Computed values

According to r²SCAN molecular dynamics, the recoil ejection of F from the surface of hydroxylated monoclinic HfO2(001), with 7.6 bridging OH per nm², then modified (OH replaced by F: 0.9 per nm²) (single trajectory, F bonded to 2 Hf atoms of the slab and 0.60 Å lower than the highest atom, given 9.518 eV of kinetic energy along the outward normal, 1.06 nm² supercell, T = 0 K) (remark: the fragment may still share charge with the slab where its flight was stopped) has an outward normal displacement of F at t = 5.58 fs of 0.54 Å, an outward normal displacement of F at t = 11.61 fs of 1.07 Å, an outward normal displacement of F at t = 17.13 fs of 1.52 Å, an outward normal displacement of F at t = 24.39 fs of 2.05 Å, an outward normal displacement of F at t = 32.31 fs of 2.59 Å and an outward normal displacement of F at t = 39.35 fs of 3.03 Å.
According to r²SCAN molecular dynamics, the recoil ejection of F from the surface of initially bare diamond(100), with symmetric dimers (2×1), then modified (added F: 2.0 per nm²) (PKA: outermost F with 1 F–C bond to the surface, E<sub>PKA</sub> = 5.804 eV, direction: outward normal, cell: 1.01 nm², temperature: 0 K, one trajectory) has an outward normal displacement of F at t = 7.44 fs of 0.53 Å, an outward normal displacement of F at t = 17.06 fs of 1.06 Å, an outward normal displacement of F at t = 30.3 fs of 1.57 Å and an outward normal displacement of F at t = 45.85 fs of 2.07 Å.